Q: What does DFT-PBEsol give for Li6In5Ga (P3m1) (remark: doubtful: it includes the strain energy of another functional's geometry)?
A: The formation energy per atom is -0.30 eV per atom.

Q: What does DFT (r2SCAN) give for RuMnO4 (Pmmm)?
A: The density of states within about 0.4 eV of the Fermi energy is 0.318 states/eV per atom, the near-E_F spin polarization is 6.99 % and the maximum site-projected spin moment is 2.848 μB.

Q: What does DFT-PBEsol give for Pt3IrSi4 (Cm) (uniaxial [001] strain of -0.5%)?
A: The V/N is 14.6 Å^3/atom.

Task: estimate the DFT (r2SCAN) result for MnCo2Nb2O8 (C2/c).
Answer: maximum site-projected spin moment 4.520 μB